Calculated properties

Ti(CH3CH(CH3)O)4/SiH2Cl2 thermal ALD of TiSi2 on Si/Ti-terminated C54-TiSi2(131) (a < b < c setting), doses: 10 Pa for 2 s then 100 Pa for 10 s, with 5 s purges / a mean-field microkinetic model on r2SCAN+rVV10//rev-vdW-DF2 (worse than guessing on published processes) (remark: this model missed its lab check; growth from the precursor alone may be false; the model has no sink for the precursor's carbon, so any that stays limits growth; saturation is unsure, as dense layers rebuild the surface; no growth of TiSi2, with solid SiC favoured; that may be false, as this functional puts deposition too far uphill; not yet steady) / net Si atom uptake per ALD cycle at 300 °C 0.00 atoms/nm² / net Ti atom uptake per ALD cycle at 300 °C 0.00 atoms/nm²